Q: What does MACE-MPA-0 (machine-learned potential) give for orthorhombic In₃Zr₂Sc (100) (Cmmm) (film thickness 8.8 Å)?
A: The surface energy is 1.13 J/m².